Simulation summary

ωB97X-D3(BJ) predicts that the reactant complex of the gas-phase ligand exchange TiCpCl3 + BH3 → TiHCpCl2 + BH2Cl (singlet) has an entropy at 298 K and 1 bar relative to the separated reactants of -145.2 J/(mol K) and a total Hirshfeld charge on the first reactant's atoms of 0.27 e.
r²SCAN+rVV10 gives a surface O atom (bonded to H and Hf, and to C of the adsorbate; donating an H bond to O; 0.4 Å below the adsorbate-free surface's top heavy atom) beside intact adsorbed butanal on amorphous HfO2 with 6.7 OH groups/nm² (θ = 0.84 nm⁻²) (remark: one small patch, and a learned potential made the glass; a bond of the surface opens) a bond length O-H of 0.99 Å, a bond length O-Hf of 2.34 Å, a bond length O-C (to the adsorbate) of 1.45 Å and a hydrogen-bond length from H to its acceptor (donated to O) of 1.69 Å.
ωB97M-V//ωB97X-D3(BJ) predicts that the Ir(O2CH)2⁺ + O2CH dissociation channel of isolated Ir(O2CH)3⁺ (remark: not checked against measurements) has a dissociation energy at 0 K of 3.30 eV.
RPBE//rev-vdW-DF2 predicts that the reaction CH2C* → CHC* + H* on Al/Ni-terminated NiAl(110) (remark: not checked against measurements) has a reaction energy (each species adsorbed separately) of 0.39 eV.
LDA on r²SCAN+rVV10 geometries predicts that a freestanding (011)-oriented ZrO2 thin film 8 cation layers thick, cut from the ferroelectric orthorhombic Pca2_1 phase (top and bottom surfaces each with 4 adsorbed H2O per 38 Å² cell, polar direction c) (remark: not checked against measurements; includes the effect of the field from its faces' net charge) has an excess energy per surface area (mean of both faces, relative to the crystal and free H2O at 0 K) of -0.835 J/m² and an energy relative to the bulk monoclinic (P21/c) phase and free H2O at 0 K of -206.4 meV per cation.
PBE0-D3(BJ)//ωB97X-D3(BJ) predicts that the gas-phase ligand exchange CoCp(CO)2 + AlH3 → CoH(CO)2 + AlH2Cp (remark: not checked against measurements; one step's saddle wasn't found in DFT) has a transition-state enthalpy at 298 K (relative to the separated reactants, singlet path, step 2 of 2) of -5.3 kJ/mol.
harmonic transition-state theory on optB88-vdW//rev-vdW-DF2 gives the reaction NH2* + O* → NH* + OH* on Si-terminated IrSi(011) (axes b < a < c) (remark: the same calculation in rev-vdW-DF2 missed its lab check on barriers) a log10 of the backward rate constant in s⁻¹ (300 °C, per site at unit coverages) of 12.9.
HSE06+D3(BJ) gives an O dangling bond (back-bonded to two Al atoms) with added H near the amorphous Al2O3/monolayer MoS2 interface (d_int = 1.7 Å (in a-Al2O3, from interface #1)) (remark: one site in one model) a net spin moment (charge state 0) of 0.00 μB.
r²SCAN+rVV10 with HSE06 band edges predicts that the Al interstitial (Al_i) in tungstenite (tungsten disulfide) (P63/mmc) (remark: a lower state may be missing; such peaks were too low in GaN) has an emission peak if radiative (electron capture at charge +2) of 1.14 eV.
r²SCAN with semicore states predicts that an In atom (bonded to 6 O at 2.07 to 2.33 Å) in amorphous indium gallium zinc oxide with an atomic ratio of In:Ga:Zn = 1:1:2 (defect-free quenched configuration #4) (remark: such values missed their lab check, which had only other elements; a learned potential made the glass) has a quadrupole coupling C_Q of ¹¹⁵In of 212 MHz.
RPBE gives an Rh adatom on Rh(100) (remark: the same calculation in r2SCAN+rVV10 missed its lab check on barriers) a hopping diffusion barrier in the easiest direction of 0.859 eV and a barrier for exchange with a surface atom of 1.084 eV.
HSE06 predicts that a Ca atom occupying a Si lattice site (Ca_Si) in ordered Ge0.25Si0.75 (P-4m2) (ordered alloy, Wyckoff position 2g with 2 Si and 2 Ge neighbors at an average distance of 2.38 Å) (remark: may be too deep; this method missed its lab check) has a transition level above valence band (0/-1) of 0.40 eV and a transition level below conduction band (0/-1) of 0.52 eV.
B2GP-PLYP-D3(BJ)//ωB97X-D3(BJ) gives gaseous CF2Br2 (name: dibromodifluoromethane) a vertical ionization energy of 10.90 eV and an adiabatic ionization energy of 10.56 eV.
r2SCAN gives an isolated Hf adatom on C49-phase HfSi2(001) with mixed Hf/Si termination (ideal truncation of the bulk crystal) (remark: this method missed its lab check on pure metals' adatoms; its lowest form is Hf on Si's site plus Si adatom; a lower path may exist; uses lower magnetic states in which it wasn't relaxed; this ideal face wouldn't be stable in equilibrium) a migration barrier counted from the lowest metastable state on its path (across [100]) of 3.07 eV and a saddle-point energy relative to the unreconstructed defect (across [100]) of 3.22 eV.
rev-vdW-DF2 gives SiHF3 on Mo(111) (remark: this method missed its lab check; some starts fell apart, so it may be short-lived) an adsorption energy (negative if bound) of -0.31 eV and a formation energy (against HF(g), SiH4(g) and H2(g)) of -4.22 eV.
PBEsol ΔSCF on r²SCAN+rVV10 geometries gives a surface Si atom (bonded to 3 Co and 2 Si, and to Co of the adsorbate; level with the adsorbate-free surface's top heavy atom) beside reacted Co2(CO)8 (split into 2 × C4CoO4 (on Co and Si)) on bare CoSi2(111), ending in a Si-Co-Si trilayer (coverage 0.91 per nm²) (remark: its lab check passed, but had no case like this; other products may be lower) a core-level Si 2p3/2 binding energy (from the Fermi level, calibrated to one measured line) of 99.29 eV and a core-level Si 2p3/2 binding-energy shift (relative to the substrate's own line) of -0.29 eV.